DFT results

PBEsol ΔSCF on r²SCAN geometries predicts that an aluminum–lithium defect pair (AlZn–LiZn) in sphalerite ZnSe (charge 0, atom: Li with 4 Se at 2.46 to 2.51 Å, part of the defect) (remark: such values missed their lab check, which had only other elements) has a Li 1s XPS chemical shift vs. Li on the Zn site (q = -1) of 0.40 eV.